{"compound": "K3Nb(O2)4", "space_group": "I-42m", "method": "r2SCAN+rVV10", "elongation of the equilibrium shape": 1, "flatness of the equilibrium shape": 1.13, "share of the equilibrium shape on its main form of face [%]": 59, "mean surface energy of the equilibrium shape [J/m²]": 0.49, "formation energy of a 5 nm particle [eV per atom]": -1.528, "sphericity of the equilibrium shape": 0.93}
{"compound": "Sm2HgO4", "space_group": "C2/m", "method": "DFT-HSE06", "volume [Å³/atom]": 15.9}
{"compound": "Sc3GeTe2", "space_group": "Fddd", "system": "neutral vacant tellurium site (Va_Te), tellurium-rich environment", "method": "DFT-r2SCAN", "formation energy [eV]": 3.85}
{"compound": "CaV3O6", "space_group": "P21/c", "method": "r2SCAN+U", "bulk modulus [GPa]": 169}